First-principles data

WMoSi4 (010) (space group Cmmm), slab thickness = 15.8 Å by PBE => DOS within ~0.2 eV of EF 0.321 states/eV per atom
TaMo (space group Cmmm), (100) surface, 4.9 Å film by PBE => DOS within ~0.2 eV of EF 1.540 states/eV per atom
HfZrC2 (space group P4/mmm) by SCAN => DOS within ~0.2 eV of EF 0.120 states/eV per atom
hexagonal close-packed aluminium (10-10), slab thickness = 12.3 Å by r2SCAN (remark: doubtful) => DOS within ~0.2 eV of EF 0.404 states/eV per atom
Fe2Co (space group Fmmm), (100) surface, 7.0 Å film by LDA => DOS within ~0.2 eV of EF 1.111 states/eV per atom, spin polarisation in the vicinity of the Fermi level -58.45 %, largest atomic spin magnetic moment 2.993 μB
PtTe (10-10) (space group P63/mmc), slab thickness = 7.3 Å by PBEsol => DOS within ~0.2 eV of EF 0.521 states/eV per atom
W2AlN (10-10) (space group P63/mmc), slab thickness = 9.8 Å by PBE => DOS within ~0.2 eV of EF 0.532 states/eV per atom
manganese monosulfide (MnS) (space group Fm-3m), (001) facet, slab thickness = 7.4 Å by LDA (VWN) (remark: not the ground state) => DOS within ~0.2 eV of EF 0.576 states/eV per atom, spin polarisation in the vicinity of the Fermi level 7.21 %, largest atomic spin magnetic moment 3.972 μB
PaSO (110) (space group F-43m), slab thickness = 4.2 Å by PBEsol => DOS within ~0.2 eV of EF 1.939 states/eV per atom
AgCu4Al5 (space group Cm) by PBEsol => DOS within ~0.2 eV of EF 0.220 states/eV per atom
Fe2CoPd (space group P4/mmm) by PBEsol => DOS within ~0.2 eV of EF 0.754 states/eV per atom, Fermi velocity averaged over the Fermi surface 3.306 10⁵ m/s, spin polarisation in the vicinity of the Fermi level -60.93 %, G_VRH 83.35 GPa, E_VRH 219.9 GPa, C11 317.8 GPa
HfTiN (space group Pmn21) by LDA => DOS within ~0.2 eV of EF 0.462 states/eV per atom
FePtGa2 (110) (space group P4/mmm), slab thickness = 6.3 Å by LDA (remark: doubtful) => DOS within ~0.2 eV of EF 1.057 states/eV per atom
SrAlGe (space group P-6m2), (11-20) surface, 4.3 Å film by LDA => DOS within ~0.2 eV of EF 0.998 states/eV per atom
WMo (001) (space group Imma), slab thickness = 18.0 Å by LDA => DOS within ~0.2 eV of EF 0.656 states/eV per atom
Ag2In3 (space group P-3m1) by LDA => DOS within ~0.2 eV of EF 0.400 states/eV per atom
In2Al5 (space group C2/m) by PBEsol+D3(BJ) => DOS within ~0.2 eV of EF 0.398 states/eV per atom
B11 TiCu (001), slab thickness = 5.9 Å by LDA => DOS within ~0.2 eV of EF 2.361 states/eV per atom
Pt2Sn3 (0001) (space group P63/mmc), slab thickness = 13.0 Å by LDA => DOS within ~0.2 eV of EF 0.436 states/eV per atom
TaNbAsP (100) (space group Imm2), slab thickness = 10.1 Å by revPBE => DOS within ~0.2 eV of EF 0.485 states/eV per atom
Ni3S2 (space group R32), (10-11) surface, 12.0 Å film by revPBE => DOS within ~0.2 eV of EF 0.578 states/eV per atom
4H-niobium(IV) selenide, two-dimensional crystal, 1 monolayer by rev-vdW-DF2 => DOS within ~0.2 eV of EF 0.892 states/eV per atom
W3Mo2 (010) (space group Fmmm), slab thickness = 8.9 Å by LDA => DOS within ~0.2 eV of EF 0.840 states/eV per atom
W2SiGe3 (space group Amm2) by LDA => DOS within ~0.2 eV of EF 0.244 states/eV per atom
nickel trialuminide (NiAl3) (space group C2/m), (010) facet, slab thickness = 4.2 Å by rev-vdW-DF2 => DOS within ~0.2 eV of EF 0.474 states/eV per atom
NiGe, (001) film, about 12 Å thick by PBE => DOS within ~0.2 eV of EF 0.455 states/eV per atom
W3SiGe5 (space group Fmm2) by r2SCAN => DOS within ~0.2 eV of EF 0.191 states/eV per atom
VNbO4 (space group Imm2) by PBE (remark: doubtful) => DOS within ~0.2 eV of EF 0.172 states/eV per atom, spin polarisation in the vicinity of the Fermi level 89.83 %
MoTiC2 (11-20) (space group P-6m2), slab thickness = 3.6 Å by PBE => DOS within ~0.2 eV of EF 0.651 states/eV per atom
fcc gold (111), slab thickness = 14.1 Å by PBE => DOS within ~0.2 eV of EF 0.291 states/eV per atom
PtCoOSe (11-20) (space group R3m), slab thickness = 7.7 Å by PBEsol => DOS within ~0.2 eV of EF 0.670 states/eV per atom
TiPd2Zn (space group P4/mmm) by PBEsol => DOS within ~0.2 eV of EF 0.896 states/eV per atom, Fermi velocity averaged over the Fermi surface 2.762 10⁵ m/s